Computed values

Compound	Space group	Method	Theoretical density [g/cm^3]	Average nearest-neighbor distance [Å]	Unit-cell edge length a [Å]	Cell length b [Å]	c lattice constant [Å]	β (conventional cell) [°]
Cd2MgZn7Te10	Pm	PBEsol	5.547	2.648	7.572	4.378	18.08	98.02